hybrid DFT (HSE06) run on diamond cubic Si (Fd-3m), interstitial Pt (remark: a lower state may be missing; a further charge may be stable; this method missed its lab check) finished: only stable charge = 0.00 e
DD-RSH-CAM run on molybdenite (molybdenum(IV) sulfide) (P63/mmc), Ar_{i} center (remark: a lower state may be missing; this method missed its lab check) finished: only stable charge = 0.00 e